Calculated properties

DFT (r2SCAN) gives monoclinic SrIn2Sn (space group P21/m, monoclinic) an elastic constant C11 of 40.0 GPa, an elastic constant C12 of 33.1 GPa, an elastic constant C13 of 25.4 GPa, an elastic constant C22 of 51.6 GPa, an elastic constant C23 of 32.2 GPa and an elastic constant C33 of 61.7 GPa.

DFT (r2SCAN) gives orthorhombic RuAl3 (space group Cmcm, orthorhombic) a mean Bader atomic volume of ruthenium of 32.1 Å^3 and a mean Bader atomic volume of aluminum of 9.3 Å^3.

DFT (r2SCAN) gives tetragonal Sc4MgCo3 (space group P4/mmm, tetragonal) a CIE L* of 74, a colour parameter a* of -1, a CIELAB b* (+ yellow, − blue) of -3 and a chroma (C*ab) of 3.

DFT (r2SCAN) gives tetragonal Mn3Fe (space group P4/mmm, tetragonal) a ρλ along the worst axis of 19.9 ×10⁻¹⁶ Ω m² and a charge-current spin polarization Pj of -34 %.

DFT (r2SCAN) gives monoclinic Ca2PbSnS4 (space group P2/m, monoclinic) an electron effective mass of 0.34 m_e.

DFT (r2SCAN) predicts that triclinic HfTi2Nb3 (space group P-1, triclinic) has a zz component of the Hf electric-field-gradient tensor in its principal axis system of -5.09 ×10²¹ V/m², a η of the EFG at Hf of 0.73, an unsigned quadrupole coupling constant (QCC) of Hf of 414 MHz and a highest zero-field quadrupole resonance frequency of the Hf nuclei of 83.8 MHz.

hybrid DFT (HSE06) predicts that damaraite (Pb3O2(OH)Cl) has a calculated minimum direct band gap of 3.06 eV, a bandgap calculated with spin–orbit coupling (SOC) of 2.94 eV and a calculated direct band gap with SOC of 2.94 eV.

r2SCAN+rVV10 shifted to the HSE06 gap gives monoclinic Rb3Nd2HoTe6 (space group C2/m, monoclinic) a n(589 nm, E ⊥ ab) of 2.58, a real part of the refractive index for E ∥ b at 589 nm of 2.89 and a n (E ∥ a, λ = 589 nm) of 2.89.

DFT (r2SCAN) gives monoclinic YRuAl11 (space group C2/m, monoclinic) a reflectivity at 450 nm of 67 %, a reflectivity at 550 nm of 67 %, a reflectivity at 633 nm of 69 % and a reflectivity at 650 nm of 70 %.

DFT (r2SCAN) gives tetragonal Ti2Cu2Ga (space group P4/mbm, tetragonal) a volume scaling exponent of the magnetic moment of 3.65 and a B of 137 GPa.

DFT (r2SCAN) predicts that orthorhombic LaYPdAg (space group Amm2, orthorhombic) has a formation enthalpy of -0.6 eV atom⁻¹.

DFT (r2SCAN) predicts that tetragonal Na7O2I2Cl (space group I4/mmm, tetragonal) has a V/N of 22 Å³/atom.

r2SCAN+rVV10 gives monoclinic Pr3OsI3 (space group P21/m, monoclinic) a bulk modulus of 28 GPa.

r2SCAN+U gives orthorhombic CrSnO(BO3) (space group Pnma, orthorhombic) a number of 3d electrons per chromium atom in filled states of 4.1, a DOS-weighted average of E − E_VBM over occupied Cr 3d states of -2.83 eV, a number of 5s electrons per tin atom in filled states of 1.6, a DOS-weighted average of E − E_VBM over occupied Sn 5s states of -4.27 eV, a number of 5p electrons per tin atom in filled states of 1.2 and a DOS-weighted average of E − E_VBM over occupied Sn 5p states of -3.37 eV.

r2SCAN+rVV10 predicts that orthorhombic Rb3Cl2F (space group Immm, orthorhombic) has a formation enthalpy of -2.4 eV atom⁻¹.

r2SCAN+rVV10 predicts that monoclinic Pd(BF4)2 (space group C2/m, monoclinic) has a pressure coefficient of the band gap dE_g/dP of -23.8 meV/GPa, a calculated bandgap volume deformation potential αV of 0.37 eV, a calculated slope of the minimum direct gap vs. ln(V/V0) of 0.09 eV, a volume scaling exponent of the magnetic moment of 0.03 and a B of 15.4 GPa.

DFT (r2SCAN) gives orthorhombic TbNiGe2 (space group Cmcm, orthorhombic) a Tb 5d PDOS at EF (states/eV/Tb atom) of 0.46, a Ni 3d PDOS at EF (states/eV/Ni atom) of 0.46, a Ge 4s PDOS at EF (states/eV/Ge atom) of 0.055 and a Ge 4p PDOS at EF (states/eV/Ge atom) of 0.22.

DFT (r2SCAN) predicts that TaO(AsO4) (space group Pnma) has an elastic constant C44 of 71.7 GPa, an elastic constant C55 of 29.3 GPa and an elastic constant C66 of 23.4 GPa.

r2SCAN+rVV10 gives Ag2TeSeS2 (space group Cc) a closest Te–S contact distance of 2.41 Å, a closest Te–Se contact distance of 2.51 Å and a closest Ag–S contact distance of 2.53 Å.

DFT (r2SCAN) gives tetragonal La4CoAg3 (space group P4/mmm, tetragonal) a ρλ along the worst axis of 25.7 ×10⁻¹⁶ Ω m².

DFT (r2SCAN) gives LaRh2Ge2 (space group I4/mmm) a zz component of the La electric-field-gradient tensor in its principal axis system of -6.26 ×10²¹ V/m², a η of the EFG at La of 0.00, an unsigned quadrupole coupling constant (QCC) of La of 31.2 MHz, a highest zero-field quadrupole resonance frequency of the La nuclei of 6.68 MHz, a zz component of the Rh electric-field-gradient tensor in its principal axis system of -3.24 ×10²¹ V/m² and a η of the EFG at Rh of 0.00.

DFT (r2SCAN) gives orthorhombic CsLiFeS2 (space group Cmme, orthorhombic) a m*h,a of 3.5 m_e.

r2SCAN+rVV10 gives monoclinic Na3InS3 (space group C2/c, monoclinic) a number of 5s electrons per indium atom in filled states of 0.9, a DOS-weighted average of E − E_VBM over occupied In 5s states of -5.57 eV, a number of 5p electrons per indium atom in filled states of 1.6, a number of 3p electrons per sulfur atom in filled states of 5.0 and a DOS-weighted average of E − E_VBM over occupied S 3p states of -1.09 eV.

r2SCAN+rVV10 gives Fr2LiPS4 (space group Fddd) an electron effective mass of 0.92 m_e.